| formula | space group | system | functional | remark | result |
|---|---|---|---|---|---|
| PtNiGe2 | Pmc21 | - | DFT-PBE | - | D(E) averaged from about 0.2 eV below to about 0.2 eV above EF 0.320 states/eV per atom |
| hexagonal MoTiN2 | P6_3/mmc | - | DFT (LDA) | - | D(E) averaged from about 0.2 eV below to about 0.2 eV above EF 0.594 states/eV per atom |
| rock-salt YSe | Fm-3m | +2.4% biaxial strain in the (001) plane, other dimensions held | DFT (LDA) | - | D(E) averaged from about 0.2 eV below to about 0.2 eV above EF 0.500 states/eV per atom; Fermi velocity averaged over the Fermi surface 8.250 10⁵ m/s; elastic strain energy 18.52 meV atom⁻¹; mean in-plane stress σ∥ (positive = tensile) 5.270 GPa |
| orthorhombic MoW | Cmmm | - | DFT (r2SCAN) | - | D(E) averaged from about 0.2 eV below to about 0.2 eV above EF 0.486 states/eV per atom |
| cubic Be2Ge | Fm-3m | (110) plane strained biaxially by +2.25%, remaining dimensions unchanged | DFT-PBE | - | D(E) averaged from about 0.2 eV below to about 0.2 eV above EF 0.107 states/eV per atom; elastic strain energy 8.988 meV atom⁻¹; mean in-plane stress σ∥ (positive = tensile) 4.760 GPa |
| monoclinic NiFeW4B4 | C2/m | (100) plane strained biaxially by -1.5% | DFT-PBE | - | D(E) averaged from about 0.2 eV below to about 0.2 eV above EF 0.377 states/eV per atom |
| orthorhombic TiHfN | Pmn2_1 | ε_[010] = +1.6%, uniaxial | rSCAN | - | D(E) averaged from about 0.2 eV below to about 0.2 eV above EF 0.435 states/eV per atom |
| tetragonal NbHfSr2O6 | P4/mmm | - | SCAN | - | D(E) averaged from about 0.2 eV below to about 0.2 eV above EF 0.217 states/eV per atom |
| VMn | Pm-3m | +1.8% shear strain between [001] and [110] | WC | doubtful | D(E) averaged from about 0.2 eV below to about 0.2 eV above EF 0.361 states/eV per atom |
| Ta2NbSi6 | C222 | - | DFT-PBEsol | - | D(E) averaged from about 0.2 eV below to about 0.2 eV above EF 0.373 states/eV per atom |
| WGeSi | C2/m | - | r2SCAN+SOC | doubtful | D(E) averaged from about 0.2 eV below to about 0.2 eV above EF 0.115 states/eV per atom |
| orthorhombic HfGeSi | Fdd2 | pressurized to 1.5 GPa | optB88-vdW | - | D(E) averaged from about 0.2 eV below to about 0.2 eV above EF 0.337 states/eV per atom |
| AuAg2In | Fm-3m | - | WC | - | D(E) averaged from about 0.2 eV below to about 0.2 eV above EF 0.258 states/eV per atom; Fermi velocity averaged over the Fermi surface 13.69 10⁵ m/s |
| orthorhombic TiZrH2 | Pmmm | ε_[010] = +3%, uniaxial | DFT-PBE | - | D(E) averaged from about 0.2 eV below to about 0.2 eV above EF 0.602 states/eV per atom; Fermi velocity averaged over the Fermi surface 2.799 10⁵ m/s |
| monoclinic TiZrHf2N4 | Cm | (001) plane strained biaxially by +3%, remaining dimensions unchanged | DFT-PBE | - | D(E) averaged from about 0.2 eV below to about 0.2 eV above EF 0.389 states/eV per atom |
| rhombohedral VNbTa2C3 | R3m | pressurized to 15 GPa | DFT-PBE | - | D(E) averaged from about 0.2 eV below to about 0.2 eV above EF 0.418 states/eV per atom |
| tetragonal CrYAsS | P4/nmm | - | DFT-PBEsol | - | D(E) averaged from about 0.2 eV below to about 0.2 eV above EF 0.259 states/eV per atom; largest local magnetic moment (spin contribution) 2.662 μB |
| orthorhombic MoTiSi4 | F222 | - | rSCAN | - | D(E) averaged from about 0.2 eV below to about 0.2 eV above EF 0.317 states/eV per atom |
| trigonal AlBP2 | P-3m1 | - | DFT (r2SCAN) | - | D(E) averaged from about 0.2 eV below to about 0.2 eV above EF 0.299 states/eV per atom |
| hexagonal Be | P6_3/mmc | - | DFT (r2SCAN) | - | D(E) averaged from about 0.2 eV below to about 0.2 eV above EF 0.054 states/eV per atom |
| tetragonal MoLa2SbSe2 | P-4m2 | pressurized to 1 GPa | DFT (LDA) | - | D(E) averaged from about 0.2 eV below to about 0.2 eV above EF 0.751 states/eV per atom |
| rhombohedral W2TaN3 | R32 | lattice parameters set to TaNb2N3 values | rSCAN | - | D(E) averaged from about 0.2 eV below to about 0.2 eV above EF 0.489 states/eV per atom |
| tetragonal Cu3Ba2As2O2 | I4/mmm | - | DFT-PBE | doubtful | D(E) averaged from about 0.2 eV below to about 0.2 eV above EF 0.475 states/eV per atom |
| tetragonal VCuOTe | P4/nmm | - | DFT-PBEsol | - | D(E) averaged from about 0.2 eV below to about 0.2 eV above EF 0.516 states/eV per atom; spin polarization near the Fermi level 73.36 %; largest local magnetic moment (spin contribution) 2.009 μB |
| monoclinic NiPtGeSi | P2_1/m | ε = +3% along [100], all other strain components zero | DFT-PBEsol | - | D(E) averaged from about 0.2 eV below to about 0.2 eV above EF 0.368 states/eV per atom |
| cubic Ru2TaPt | Fm-3m | lattice parameters set to TiTaRu2 values | DFT-PBEsol | - | D(E) averaged from about 0.2 eV below to about 0.2 eV above EF 1.289 states/eV per atom; Fermi velocity averaged over the Fermi surface 3.061 10⁵ m/s |
| NbMo | Pm-3m | - | DFT-PBEsol | - | D(E) averaged from about 0.2 eV below to about 0.2 eV above EF 0.567 states/eV per atom; Fermi velocity averaged over the Fermi surface 8.648 10⁵ m/s; G_VRH 87.23 GPa; polycrystalline Young's modulus (Hill) 232.5 GPa; c11 402.7 GPa; c12 145.5 GPa |
| stannite SnMnCu2Se4 | I-42m | applied [001]–[100] shear of +1.8% | DFT-PBEsol | - | D(E) averaged from about 0.2 eV below to about 0.2 eV above EF 0.211 states/eV per atom; spin polarization near the Fermi level 9.44 %; largest local magnetic moment (spin contribution) 4.006 μB; elastic strain energy 0.608 meV atom⁻¹; τ 0.467 GPa |
| rhombohedral PbSiBi2 | R3m | - | DFT-PBE | - | D(E) averaged from about 0.2 eV below to about 0.2 eV above EF 0.481 states/eV per atom |
| orthorhombic NiCoSi2 | Pmc2_1 | (010) plane strained biaxially by -1.5% | DFT-PBEsol | - | D(E) averaged from about 0.2 eV below to about 0.2 eV above EF 0.335 states/eV per atom |
| tetragonal WSi2 | I4/mmm | -2.25% uniaxial strain along [100], other dimensions held | WC | - | D(E) averaged from about 0.2 eV below to about 0.2 eV above EF 0.096 states/eV per atom; elastic strain energy 9.757 meV atom⁻¹; longitudinal stress in uniaxial tension (+) or compression (−) -10.40 GPa |
| tetragonal NiPdSi2 | P4mm | pressurized to 4.5 GPa | DFT (r2SCAN) | - | D(E) averaged from about 0.2 eV below to about 0.2 eV above EF 0.257 states/eV per atom; Fermi velocity averaged over the Fermi surface 6.693 10⁵ m/s |